DFT results

compound; symmetry; functional; unit cell dimension a [Å]; b-axis lattice constant [Å]; c [Å]
orthorhombic ordered Zr0.25Ti1.75N; No. 38; PBE; 6.144; 7.013; 7.181